Calculated properties

| Compound | Symmetry | Functional | Result |
|---|---|---|---|
| Ca-Rh-Ni-Ga compound CaRhNiGa<sub>2</sub> | I-4m2, No. 119 | DFT-HSE06 | atomic volume 17.5 Å^3/atom |
| Ni-Ag compound Ni<sub>2</sub>Ag<sub>3</sub> | R-3m, No. 166 | DFT-r2SCAN | formation energy from the elements 0.28 eV/atom |